Computed values

In2O(PO4) (space group P-1, triclinic) / DFT-r2SCAN / net magnetic moment μ: 0.0 μB per atom
Li5SbO5 (space group C2/m, monoclinic) / DFT-r2SCAN / net magnetic moment μ: 0.0 μB per atom
ZrTi2PdO (space group Cmcm, orthorhombic) / DFT-r2SCAN / net magnetic moment μ: 0.0 μB per atom
GdAl22O34 (space group P-1) / DFT-r2SCAN / net magnetic moment μ: 0.0 μB per atom
perovskite calcium zirconium sulfide / DFT-r2SCAN / net magnetic moment μ: 0.0 μB per atom
Sr5Mo2N7 (space group P-1, triclinic) / DFT-HSE06 / net magnetic moment μ: 0.0 μB per atom
Li4Ca3 (space group P-6m2, hexagonal) / vdW-DF-cx / net magnetic moment μ: 0.0 μB per atom
GdPt2O4 (space group I41/a, tetragonal) / DFT-r2SCAN (remark: the magnetic order is undecided) / net magnetic moment μ: 0.0 μB per atom